Simulation summary

PBEsol ΔSCF on r2SCAN+rVV10 geometries predicts that a surface Al atom (bonded to F and 3 O, and to O of the adsorbate; 1.5 Å below the adsorbate-free surface's top heavy atom) beside intact adsorbed acetylacetone (enol) on amorphous Al2O3 with 7.2 F per nm² (coverage 0.90 per nm²) (remark: its lab check passed, but had no case like this; one small patch, and a learned potential made the glass; the surface is metastable, as it has a lower form; its calibration, in a metal, may not carry over) has a core-level Al 2p3/2 binding energy (from the vacuum level of the adsorbate-free surface, calibrated to one measured line) of 81.39 eV.